Simulation summary

Crystal	Case	Functional	Remark	Final-state (FS) bond length of the new H–N bond [Å]
bare cubic TaN(100), distorted	reaction hexyne → C6H9* + H* (by C-H scission, with the H going to the surface's N; hexyne = 3-hexyne), 1.54 nm² cell	r²SCAN+rVV10	a structure isn't fully relaxed; other bonds change too; the ideal slab's distortion is peculiar to this cell	1.03
pristine TiN(100)	reaction SiMe2(nOct)(NMe2) → C12H28NSi* + H* (by C-H scission, with the H going to the surface's N; SiMe2(nOct)(NMe2) = (dimethylamino)dimethyl(octyl)silane), slab cell with a surface area of 1.78 nm²	r²SCAN+rVV10	-	1.04